Simulation summary

| Formula | Space group | System | Method | Remark | Result |
|---|---|---|---|---|---|
| iPrOH adsorbed on β-Si3N4(0001) with 6.0 OH and 6.0 NH per nm² | - | coverage 0.67 per nm², intact | r2SCAN+rVV10 | the surface is metastable, as it has a lower form | distortion energy of the surface on adsorption 0.34 eV; ΔE_def of the adsorbate 0.02 eV; interaction energy (E_int) of the distorted fragments, adsorbate and surface -1.21 eV; adsorption energy contribution from nonlocal vdW correlation -0.23 eV |
| adsorbate-free cubic-phase TaN(100) with structural distortion | - | surface N atom (bonded to 4 Ta, and to B of the adsorbate; 0.2 Å above the adsorbate-free surface's top heavy atom) beside reacted B2H6 (rearranged), coverage 0.65 per nm² | PBEsol ΔSCF on r2SCAN+rVV10 geometries | its lab check passed, but had no case like this; the thin slab distorts; the surface is metastable, as it has a lower form; the slab is probably too thin, so it may be 0.4 eV off; other products may be lower | Fermi-referenced N 1s XPS binding energy calibrated to a single measured peak 398.44 eV; N 1s relative binding energy (substrate line set to zero) -0.19 eV |
| the gas-phase reaction CH3C(CH3)2CH3 → CH3C(CH2)(CH3)CH3 + H | - | - | CCSD(T)//PBE0-D3(BJ) | not checked against measurements | Δ_rH(298 K) 427.9 kJ/mol |
| the reaction CH3O* → HCHO* + H* on Ni/Si-terminated NiSi(111) | - | - | optB88-vdW//rev-vdW-DF2 | not checked against measurements | energy change of the surface reaction, each species adsorbed on its own -0.12 eV |
| cleavage of the Si–N bond in the silicon nitride model cluster Si(OH)3-N(SiH3)2 by aqueous HF2⁻ in the presence of NH4⁺ | - | 3 further explicit waters, etchant at 1 mol/L, its parts already together, associative path | r2SCAN-D4/SMD//B3LYP-D4 | this method missed its lab check; ωB97M-V's Si-N barriers are far below those from measured etch rates | effective activation Gibbs energy at 25 °C (maximum rise above the lowest preceding minimum, reactants included) 64.7 kJ/mol; log10 of the Eyring rate constant per bond (s⁻¹) at 25 °C and 1 M preassociated etchant 1.5 |
| amorphous Al2O3 with 7.2 OH per nm² | - | reaction O-H* + InMe3 → O-InMe2* + CH4 (InMe3 = trimethylindium), 1.11 nm² cell, gas at 10 Pa | transition-state theory on r2SCAN+rVV10 | not checked against measurements; one patch of a glass that a learned potential made; the slab has a lower form; with estimated vibrations | Arrhenius activation energy for desorption of the gaseous product at 250 °C 0.20 eV; lg(A/s⁻¹), desorption of the gaseous product, T = 250 °C 14.7; log10 of the desorption rate constant of the gaseous product in s⁻¹ at 250 °C 12.7 |
| antipolar orthorhombic (Pbca) ZrO2 with Sc on 6.25% of the cation sites and Ta on 6.25% of the cation sites | - | stress-free, one quasi-random Zr28Sc2Ta2O64 cell | r2SCAN+rVV10 | - | average Bader charge of Sc 2.14 e; average Bader charge of Zr 2.69 e; average Bader charge of Ta 3.04 e; average Bader charge of O -1.34 e |
| bixbyite In2O3 | Ia-3 | interstitial O, charge +1, spin 1/2, about C1 symmetry, nucleus: In with 6 O at 2.13 to 2.25 Å, 4.85 Å from the atom with the most spin | DD-PBE0 on HSE06 geometries | - | quadrupolar coupling constant C_Q of ¹¹⁵In -76.3 MHz; net spin within the atom's Voronoi cell 0.000 electrons |